{"compound": "substrate-free ZrO2 film with a thickness of 6 cation layers, cut parallel to the (100) plane of the polar Pca21 crystal", "system": "polar c axis, 1×2 supercell, clean surfaces", "method": "HSE06 on r2SCAN+rVV10 geometries", "remark": "not checked against measurements; the k-mesh can miss a band edge", "electron affinity (EA) based on the bulk conduction band edge, averaged over the top and bottom surfaces [eV]": 3.02}
{"compound": "substrate-free HfO2 film with a thickness of 6 cation layers, cut parallel to the (001) plane of the polar Pca21 crystal", "system": "P ∥ c, F⁻(ads) on the P+ face and substitutional F_O on the P− face, 1 of each per 26 Å² cell", "method": "HSE06 on r2SCAN+rVV10 geometries", "remark": "not checked against measurements; the k-mesh can miss a band edge", "electron affinity from the bulk CBM at the positive polar surface [eV]": 1.36, "EA (bulk band edge, negative polar face) [eV]": 2.30}
{"compound": "t-Hf0.5Zr0.5O2 (001) slab in vacuum (P42/nmc, 6 cation layers)", "system": "hkl relative to a 3.6 Å × 3.6 Å × 5.2 Å cell, alternating Hf and Zr cation planes, each surface covered with 2 NH3 per 26 Å² cell", "method": "r2SCAN+rVV10", "remark": "not checked against measurements; the lowest empty level may be a vacuum state; it may have no barrier to the lower form; sensitive to the arrangement of H; only metastable; the k-mesh can miss a band edge", "electron affinity averaged over both surfaces [eV]": 0.55, "calculated band-gap energy (counting any surface states) [eV]": 3.84}